Calculations on zinc blende GaN with Zn on 25% of the cation sites and Mo on 8.33% of the cation sites (stress-free, one quasi-random Ga32Zn12Mo4N48 cell) with r2SCAN+rVV10 yield a mean Bader charge on Ga atoms of 1.65 e, a mean Bader charge on Zn atoms of 1.11 e, a mean Bader charge on Mo atoms of 2.25 e and a mean Bader charge on N atoms of -1.56 e.